Calculations on (Y_Hf, V_O) defect pair at the 180° domain wall parallel to (010) in the polar orthorhombic Pca2₁ phase of HfO2 (with the tetragonal pattern reversed and the polar layers in register, which is locally Pbca, charge +1, defect at (0, 0, 0) and (0.25, -0.25, -0.25) of the non-polar parent's cell, 3-fold O site, one defect per 53 Å² of wall) with r2SCAN+rVV10 (remark: the defect changes its form as the wall passes) yield a d_min(Y) at the lowest-energy domain-wall site of 2.23 Å, a net Bader charge of Y at its preferred position at the wall of 2.27 e, a shortest Y bond length in the preferred domain of 2.23 Å and a q_Bader(Y) in the preferred domain of 2.27 e.